Calculated properties

We ran ωB97M-V//ωB97X-D3(BJ) on gaseous Zn(OEt) (name: ethoxozinc) and found that its Zn 4s AO contribution to the ionized MO (vertical ionization) is 62 %, its O 2p AO contribution to the ionized MO (vertical ionization) is 19 %, its fraction of the orbital vacated by vertical ionization not spanned by the occupied free-atom shells is 11 % and its root-mean-square orbital radius r_rms of the electron removed by vertical ionization is 1.8 angstrom.
We ran ωB97M-V//ωB97X-D3(BJ) on gaseous ZnCp (name: (cyclopentadienyl)zinc) and found that its Zn 4s AO contribution to the ionized MO (vertical ionization) is 84 %, its C 2p AO contribution to the ionized MO (vertical ionization) is 8 %, its fraction of the orbital vacated by vertical ionization not spanned by the occupied free-atom shells is 7 % and its root-mean-square orbital radius r_rms of the electron removed by vertical ionization is 1.8 angstrom.